Computed values

At the r²SCAN level, GaBe3AsTe3 (R3m, #160) shows a net moment of 0.00 μB per atom.

At the HSEsol level, TlCaBr3 (Pnma) shows a computed band gap of 4.66 eV.

According to GGA-PBE, RbZnSb (rubidium zinc antimonide) (P-6m2, #187) has a volume of 34.9 Å³ per atom.

According to r²SCAN, on the structure from r²SCAN, YWN3 (yttrium tungsten nitride) (Ama2, #40) has an electronic permittivity in r2SCAN of 8.96.

According to r²SCAN+rVV10, Pb2TeCl2 (P-3m1, #164) has an energy of formation of -1.02 eV per atom.

At the HSE level, BaZnSi (barium zinc silicide) (P63/mmc, #194) shows a net moment of 0.00 μB per atom.

According to r²SCAN, CsZn2AuSe3 (cesium zinc gold selenide) (P2221, #17) has a volume of 27.2 Å³ per atom.

At the r²SCAN level, CsNa2BO3 (Pmmn) shows a density of 3.93 g/cm³, an energy above competing phases of -16 meV/atom and a cohesive energy of 4.63 eV/atom.

At the optB86b-vdW level, LaSnBr5 (lanthanum tin bromide) (Amm2, #38) shows an energy of formation of -1.45 eV per atom.

At the optB86b-vdW level, palladium(II) chloride (C2/m, #12) shows a computed band gap of 0.54 eV.

At the r²SCAN+rVV10 level, AuTe2I (Pmma, #51) shows a computed band gap of 0.00 eV.

According to r²SCAN, CoMnSe3 (R3c) has a volume of 18.7 Å³ per atom.